First-principles data

[ωB97X-D3(BJ)] gaseous Mo(CO)5(N2)⁺, doublet, cation of: pentacarbonyl(dinitrogen)molybdenum: shortest Mo–C bond length (central atom to ligand) = 2.079 Å, maximum centre-to-ligand Mo–C distance = 2.108 Å, center–ligand internuclear distance R(Mo–N) = 2.211 Å, narrowest C–Mo–C angle = 85 degrees, widest C–Mo–C angle = 179 degrees, C-Mo-N bond angle (min.) = 90 degrees
[ωB97X-D3(BJ)] gaseous Mo(CO)4(PH3)⁺, doublet, cation of: tetracarbonyl(phosphine)molybdenum: shortest Mo–C bond length (central atom to ligand) = 2.000 Å, maximum centre-to-ligand Mo–C distance = 2.103 Å, molybdenum–phosphorus distance = 2.512 Å, narrowest C–Mo–C angle = 86 degrees, widest C–Mo–C angle = 178 degrees, C-Mo-P bond angle (min.) = 88 degrees